{"compound": "the reaction AlH(Me-amd)* → Al(Me-amd)* + H* on Co(0001)", "system": "Me-amd: N,N'-dimethylacetamidinate", "method": "r²SCAN+rVV10//rev-vdW-DF2", "remark": "the same calculation in rev-vdW-DF2 missed its lab check", "ETS − EIS, with the adsorbed reactant as initial state [eV]": 0.72}
{"compound": "the reaction NH2* → NH* + H* on Mo(321)", "method": "RPBE//rev-vdW-DF2", "remark": "not checked against measurements", "reaction energy with each species adsorbed separately [eV]": -0.27}
{"compound": "loss of one H atom from adsorbed CH3C(CH)CHC(CH3)CH2O to the Ru(0001) surface, leaving CH3C(C)CHC(CH3)CH2O* and H*", "method": "harmonic transition-state theory on RPBE//rev-vdW-DF2", "log10 k_fwd (s⁻¹) at 200 °C": 11.6, "log10 k_fwd (s⁻¹) at 300 °C": 11.9, "log10 k_fwd (s⁻¹) at 400 °C": 12.1, "log10 of the reverse rate constant in s⁻¹ at 300 °C, per site at unit coverages": 7.8}
{"compound": "ZrO2 in the polar orthorhombic Pca2₁ phase with Y on 12.5% of the cation sublattice, layered by filling adjacent cation planes ⊥ b in turn, and charge-compensating vacancies on 3.12% of O sites", "system": "fully relaxed Zr28Y4O62 supercell, single-domain, x_1 along the long axis and x_3 along P, with P referenced to fluorite", "method": "DFT (PBEsol)", "remark": "not checked against measurements; the polar phase is strongly distorted", "piezoelectric stress coefficient e31 [C/m2]": -0.21, "piezoelectric stress coefficient e32 [C/m2]": -1.01, "piezoelectric stress coefficient e15 [C/m2]": 0.06, "piezoelectric stress coefficient e24 [C/m2]": 0.88}
{"compound": "non-crystalline In-Ga oxide of metal composition In:Ga = 1:1", "system": "O atom (bonded to 2 In and 1 Ga; 3.43 Å from the defect) at interstitial H (charge +1; as a hydroxyl; nearest metals In at 2.7 Å, In at 2.7 Å, In at 2.9 Å, Ga at 2.9 Å and In at 3.0 Å)", "method": "HSE06 on r²SCAN geometries", "remark": "such values missed their lab check; a learned potential made the glass", "¹⁷O quadrupole coupling constant (C_Q) [MHz]": 4.82}
{"compound": "diamond cubic Si", "space_group": "Fd-3m", "system": "Na_i", "method": "DD-RSH-CAM", "remark": "a lower state may be missing; this method missed its lab check", "most positive stable charge [e]": 1, "lowest stable charge state q [e]": 0.00}
{"compound": "neutral Ni atom interacting with a neutral Hf atom in vacuum", "system": "lowest-energy electronic solution found, classical scattering integral over the repulsive part of the pair potential, energy as ECM", "method": "scalar-relativistic MP2", "remark": "not checked against measurements; less sure, as one determinant describes the pair poorly; far from CCSD(T), as second order isn't enough", "momentum-transfer cross section at 100 eV [Å²]": 3.88, "momentum-transfer cross section at 300 eV [Å²]": 2.60}
{"compound": "gas-phase dissociative electron attachment e⁻ + AlH(NEtMe) → AlH + NEtMe⁻", "method": "PBE0-D3(BJ)//ωB97X-D3(BJ)", "remark": "not checked against measurements", "thermodynamic threshold energy at 0 K [eV]": 2.00}
{"compound": "electron-impact dissociative attachment of InOCl gas forming InCl and O⁻", "method": "r²SCAN-D4//ωB97X-D3(BJ)", "remark": "not checked against measurements", "thermodynamic threshold energy at 0 K [eV]": 0.88}
{"compound": "amorphous SiO2 with 4.1×10¹⁴ OH/cm²", "system": "H2O adsorbed on a full inhibitor layer of pivalic acid (bound by tBuCOOH + OH* → C5H9O2* + H2O; 2.8 per nm²), in-plane cell area 1.45 nm²", "method": "r²SCAN+rVV10", "remark": "one patch of a glass that a learned potential made; the slab has a lower form", "dipole moment change per cell upon adsorption (positive end outward = positive) [e Å]": -0.12, "zero-point vibrational energy correction to E_ads [eV]": 0.07, "entropy of adsorption in the harmonic approximation at 250 °C and 1 bar [J/(mol K)]": -116}
{"compound": "beta-Si3N4", "system": "Al_Si–Si_N pair, charge +4, Cs symmetry, local vibrational mode: the 2nd highest of 3, mostly of atoms other than the defect's Al, in a phonon gap", "method": "DFT (r2SCAN)", "remark": "its lab check passed, but had no case like this", "harmonic wavenumber [1/cm]": 784}
{"compound": "WF* dissociation to W* and F* on the W(110) surface", "method": "harmonic transition-state theory on rev-vdW-DF2", "remark": "this method missed its lab check on barriers", "log10 k_fwd (s⁻¹) at 200 °C": 2.4, "log10 k_fwd (s⁻¹) at 300 °C": 4.1, "log10 k_fwd (s⁻¹) at 400 °C": 5.4, "log10 of the reverse rate constant in s⁻¹ at 300 °C, per site at unit coverages": 9.8}
{"compound": "reaction SiF* + H* → HF* + Si* on Si-terminated C54-TiSi2(111)", "method": "rev-vdW-DF2", "remark": "not checked against measurements; the surface itself rearranges", "reaction energy with each species adsorbed separately [eV]": 1.30}
{"compound": "reactant complex of the gas-phase abstraction Ru(cymene)(tmm) + OH → Ru(cyclo[C(CH(CH2)(CH3))CHCHC(CH3)CHCH])(tmm) + H2O", "system": "doublet; cymene: p-cymene, tmm: trimethylenemethane", "method": "ωB97X-D3(BJ)", "entropy with respect to the infinitely separated reactants (298 K, 1 bar) [J/(mol K)]": -119.3, "additional inter-reactant Ru–O bond distance [angstrom]": 1.92, "order of the additional ruthenium-oxygen bond between the two reacting species from Mayer analysis": 0.89, "sum of Hirshfeld charges on the atoms of the first reactant [e]": 0.27, "net spin population on the first reactant fragment": 0.90}
{"compound": "amorphous indium gallium zinc oxide with an atomic ratio of In:Ga:Zn = 3:1:2", "system": "O atom (bonded to 1 In, 1 Ga and 2 Zn at 1.83 to 2.34 Å), defect-free, melt-quenched sample 5", "method": "HSE06 on r²SCAN geometries", "remark": "such values missed their lab check; a learned potential made the glass; the sign means little, as η is near 1", "¹⁷O quadrupole coupling constant (C_Q) [MHz]": 3.45}
{"compound": "the reaction CH2NH2* → CH2* + NH2* on Si-terminated IrSi(011) (axes b < a < c)", "method": "optB88-vdW//rev-vdW-DF2", "remark": "not checked against measurements", "reaction energy with each species adsorbed separately [eV]": -0.44}
{"compound": "TiNi2Cu", "space_group": "Pmmn", "system": "orientation average, monocrystalline, completely diffuse surface scattering, lattice constant a < b", "method": "PBEsol + a Boltzmann size-effect model", "remark": "not checked against measurements; its bulk resistivity comes from a calculation that missed its lab check", "resistivity at 295 K for a film thickness of 5 nm [μΩ cm]": 30.9, "resistivity at 295 K for a film thickness of 10 nm [μΩ cm]": 23.9, "resistivity at 295 K for a film thickness of 20 nm [μΩ cm]": 20.2, "resistivity at 295 K for a film thickness of 50 nm [μΩ cm]": 18.0}
{"compound": "gas-phase reaction Al(CH3CH(CH3)O)(CH3)2 + SiH(OSiH3)3 → Al(Si(OSiH3)3)(CH3CH(CH3)O)(CH3) + CH4", "system": "second reactant: a molecular model of a hydride; surface modeled: silica", "method": "ωB97M-V//ωB97X-D3(BJ)", "remark": "another of the model's groups binds in the highest saddle, which may lie too low", "Eckart-barrier tunneling enhancement factor at the highest saddle point at 100 °C": 2.9, "Eckart-barrier tunneling enhancement factor at the highest saddle point at 200 °C": 1.9, "Eckart-barrier tunneling enhancement factor at the highest saddle point at 300 °C": 1.5, "Eckart-barrier tunneling enhancement factor at the highest saddle point at 400 °C": 1.3}
{"compound": "interstitial H in amorphous In-Ga oxide (In:Ga = 3:1)", "method": "HISS", "remark": "a learned potential made the glass; the activation energy is too high, to judge by measurements", "sample-to-sample σ of the long-range Em referenced to the deepest site, q = +1 [eV]": 0.18}
{"compound": "4H-SiC(0001):H (one H on every first-layer Si)", "system": "O atom (in HO2; bonded to O, and to Si of the surface; accepting an H bond from O) of reacted O3 (split into OH (with H from the slab, on Si) and HO2 (with H from the slab, on Si)), coverage = 1.02/nm2", "method": "PBEsol ΔSCF on r²SCAN+rVV10 geometries", "remark": "not checked against measurements; other products may be lower; less sure, as electrons probably drifted into a level that the hole pulls down", "core-level O 1s binding-energy shift (relative to O bonded to 2 O in gaseous O3) [eV]": -9.05}
{"compound": "wurtzite ZnO", "space_group": "P63mc", "system": "As on Zn's site, charge +2, spin 1/2, about C3v symmetry, nucleus: As with 4 O at 1.79 to 1.86 Å, part of the defect and with the most spin", "method": "PBEsol on HSE06 geometries", "remark": "this charge is never the stable one; the isotropic part lacks core polarization; in a test radical the isotropic part was over 25% off the all-electron value", "Fermi contact hyperfine constant of ⁷⁵As [MHz]": 3581, "b(⁷⁵As) (anisotropic hf term, A∥ = a + 2b) [MHz]": 11.9}
{"compound": "wurtzite AlN with Gd on 16.7% of the cation sites", "system": "(0001) film at +3% biaxial strain, one quasi-random Al40Gd8N48 cell", "method": "DFT (r2SCAN)", "remark": "not checked against measurements", "static dielectric tensor component ε11 = ε22 at constant strain (3 ∥ c)": 10.04, "low-frequency dielectric constant for E ∥ c, clamped cell": 12.25}
{"compound": "amorphous Al2O3 with 7.2 OH per nm²", "system": "reaction BuNH2 → C4H10N* + H* (by N-H scission; BuNH2 = butylamine), 1.11 nm² cell", "method": "rev-vdW-DF2//r²SCAN+rVV10", "remark": "r2SCAN+rVV10 missed its lab check on barriers; one patch of a glass that a learned potential made; the slab has a lower form", "activation barrier from the adsorbed state [eV]": 1.30, "ΔETS (vs. separated reactants) [eV]": -0.27}
{"compound": "gas-phase dissociative electron attachment e⁻ + InMe2Et → InMe2 + C2H5⁻", "method": "CCSD(T)//ωB97X-D3(BJ)", "remark": "not checked against measurements", "thermodynamic threshold energy at 0 K [eV]": 2.74}
{"compound": "zinc-blende SiGe", "space_group": "F-43m", "system": "Pt on Si's site, an ordered alloy, net spin 1 μB at charge +1 and 2 μB at charge 0", "method": "hybrid DFT (HSE06)", "remark": "the same atoms are lower as another defect; the spin is unsure", "generalised configuration coordinate offset ΔQ between the +1 and 0 charge states [amu^½ Å]": 2.14, "maximum atomic displacement between charge states +1 and 0 [angstrom]": 0.09}
{"compound": "SiMe4 adsorbed on bare AlN(10-10)", "system": "coverage 1.08 × 10¹⁴ cm⁻², molecular state", "method": "ωB97M-V//r²SCAN+rVV10", "remark": "not checked against measurements; at best metastable, as a reacted form is lower in r2SCAN+rVV10", "ΔE_ads (negative means binding) [eV]": -1.02}
{"compound": "amorphous HfO2 with 6.7×10¹⁴ OH/cm²", "system": "reaction OH* + BuSH → SBu* + H2O (BuSH = butanethiol), in-plane cell area 1.19 nm²", "method": "r²SCAN+rVV10", "remark": "this method missed its lab check on barriers; a lower path may exist; one patch of a glass that a learned potential made", "activation barrier from the adsorbed state [eV]": 0.47, "ΔETS (vs. separated reactants) [eV]": -0.64}
{"compound": "*RuH(PF3)3 → *RuH(PF3)2 + *PF3 on the Al-terminated (100) facet of RuAl", "method": "rev-vdW-DF2", "remark": "this method puts whole depositions too far uphill; an adsorbate has partly split", "reaction energy with each species adsorbed separately [eV]": -1.02}
{"compound": "a-InGaZnO4 cooled at a rate of 3 × 10¹² K/s", "system": "O atom (bonded to 1 In, 2 Ga and 1 Zn; 3.07 Å from the defect) at an O vacancy holding one H (charge +1; as H on metal; the missing O was bonded to 3 In and 1 Zn; nearest metals In at 2.1 Å, In at 2.1 Å, In at 2.5 Å, Zn at 2.7 Å and Ga at 3.1 Å)", "method": "HSE06 on r²SCAN geometries", "remark": "such values missed their lab check; a learned potential made the glass", "¹⁷O quadrupole coupling constant (C_Q) [MHz]": -2.53}
{"compound": "S-doped GaAs (F-43m, 6.9×10²⁰ cm⁻³, 3.12% of As sites substituted)", "system": "neutral dopants in a periodic supercell, undoped r2SCAN lattice parameters, without SOC", "method": "TASK on r²SCAN geometries", "remark": "not checked against measurements", "impurity scattering potential for electrons (rms matrix element times cell volume) at q = 0.96 Å⁻¹ and 0.42 eV from the conduction band edge [eV Å³]": 100}
{"compound": "α-AlF3", "system": "Fe_Al", "method": "DD-RSH-CAM", "remark": "this method missed its lab check on levels", "ZPL energy for hole capture by the -1 charge state [eV]": 10.39, "reorganisation energy λ for hole capture by a centre of charge -1 [eV]": 1.62, "avg. phonon energy (h⁺ capture at q = -1) [meV]": 85, "lower bound on the Huang–Rhys factor S for hole capture in charge state -1": 19.1, "classical hole capture barrier from the configuration coordinate diagram (initial charge -1) [eV]": 11.85, "free-to-bound emission peak (radiative hole capture, initial q = -1) [eV]": 8.77}
{"compound": "Cu", "space_group": "Fm-3m", "system": "kink in a step parallel to the [011] direction on the (100) facet, non-reconstructed (11 -2 1) vicinal slab, 7.6 Å kink separation, 9.3 Å terrace width, mean for 8-coordinate copper atoms counting bonds up to 3.03 Å", "method": "DFT (PBEsol)", "outward displacement from the bulk position normal to the vicinal surface [angstrom]": -0.05, "mean bond strain with respect to the bulk crystal [%]": -1.0, "centroid of the occupied d-projected DOS with respect to EF [eV]": -2.46}